Simulation summary

## hydroxylated monoclinic ZrO2(-111) surface with a bridging OH density of 4.5 nm⁻², reaction O-H* + ZrCp(NMe2)3 → O-Zr(NMe2)3* + CpH (first ligand exchange), 1.33 nm² cell
rev-vdW-DF2//r2SCAN+rVV10 results
remark: not checked against measurements; a more strongly bound state lies off this path
pre-reaction adsorption energy, negative when bound: -1.03 eV

## OH-terminated amorphous HfO2 (6.7 OH nm⁻²), reaction Ru(tmm)(CO)3 → Ru(tmm)(CO)2* + CO (Ru(tmm)(CO)3 = tricarbonyl(trimethylenemethane)ruthenium) at a full inhibitor layer of bis(dimethylamino)dimethylsilane (bound by SiMe2(NMe2)2 + H* → SiC4H12N* + C2H7N; 1.7 per nm²), 1.19 nm² cell
optB88-vdW//r2SCAN+rVV10 results
remark: not checked against measurements; one patch of a glass that a learned potential made
ΔE‡ relative to the separated reactants: 1.26 eV
activation energy from the adsorbed state: 1.96 eV
change in transition-state energy on inhibition, inhibited minus uninhibited, most favourable site on each surface: 0.69 eV
E(adsorbed products) − E(separated reactants): 1.19 eV
reaction energy from the separated reactants to the separated products: 1.39 eV

## uncovered (111) face of CoSi2 with a terminal silicon–cobalt–silicon trilayer, Ti atom (in Cl3Ti; bonded to 3 Cl, and to 4 Si and 3 Co of the surface) of reacted TiCl4 (split into Cl3Ti (on Co and Si) and Cl (on Co and Si)), coverage 0.91 per nm²
PBEsol ΔSCF on r2SCAN+rVV10 geometries results
remark: not checked against measurements; other products may be lower; less sure for a transition metal in a compound
titanium 2p3/2 core-electron binding energy shift (ΔCEBE) from Ti bonded to 4 Cl in gaseous TiCl4, after addition of the work function of the surface without adsorbate: -4.61 eV

## α-AlF3(01-12) with one added AlF3 unit, ligand transfer F* + SiCl3(CH3) → Cl* + SiFCl2(CH3), which hands Cl to the added Al atom (originally bonded to 5 F), 1.92 nm² cell
ωB97M-V//r2SCAN+rVV10 results
remark: not checked against measurements
binding energy of the reactant on the surface before reaction (negative if bound): -0.80 eV
reaction energy from the separated reactants to the separated products: -0.22 eV
energy of the adsorbed product state with respect to the separated reactants: -1.34 eV
ΔE_des of the gaseous product: 1.12 eV